DFT results

| compound | system | theory | remark | ¹⁷O quadrupole coupling constant (C_Q) [MHz] |
|---|---|---|---|---|
| a-InGaZnO₄ cooled at a rate of 3 × 10¹² K/s | O atom (bonded to 2 In and 1 Ga; 3.22 Å from the defect) at interstitial H (charge -1; as H on metal; nearest metals Ga at 1.6 Å, Zn at 2.0 Å, Ga at 2.7 Å, Ga at 2.8 Å and Zn at 3.0 Å) | LAK on r2SCAN geometries | such values missed their lab check; a learned potential made the glass; usually not the lowest form at this charge | 4.43 |